DFT results

When TiO2 (rutile, P42/mnm) is measured, the mean surface energy is 2.2 J/m² (surface enthalpy). baddeleyite-type titanium dioxide (001) (film thickness 7.5 Å) was studied in PBE, where its γ_surf equals 0.52 J m-2.
The (001) surface of scheelite-type SrMoO4 [I41/a] (12.2 Å film) was studied in PBEsol (remark: doubtful: it includes the strain energy of another functional's geometry), where its γ_surf equals 0.47 J m-2.
Within HSE06, tetragonal Al5PAs4 (100) [I-4m2] (film thickness 6.0 Å) is found to have an ionisation energy of 5.85 eV.
Within LDA, α-quartz germanium dioxide (0001) [P3_121] (film thickness 11.6 Å) is found to have an ionisation energy of 8.62 eV.
monoclinic MgZnSi2O6 [Cm] was studied in rigid-ion Morse (force field), where its K0 equals 144 GPa.
orthorhombic Mn4Co2CuAuAl8 [Fmmm] was studied in PBEsol, where its cell volume per atom equals 12.7 Å³ per atom.
Within r²SCAN, neutral interstitial B (B_i) in triclinic LaBN2 [P-1] (24 atoms/cell) is found to have a total magnetic moment per cell of 1 μ_B and a largest on-site spin moment of 0.083 μ_B.
A neutral Se-on-Bi antisite (site 2 of 2) in Bi2Sb2SeTe5 [Cm] (30-atom cell, from the pure elements) was studied in r2SCAN+D3(BJ), where its ΔEf equals 1.68 eV.